Compound	Space group	System	Theory	Calculated minimum direct band gap [eV]
Ag1 Cl1 Cs2	Cmcm	(001) facet, 9.8 Å thick film	HSE06	0.444
Sc2CrH6	Fm-3m	(111) surface, 7.5 Å film	PBEsol	0.895
Mg2 S3 Te1 Zn2	Cm	-	HSE06	2.197
Ag1 Br1 H3 N1	P21/m	(010) facet, 11.8 Å thick film	HISS	4.280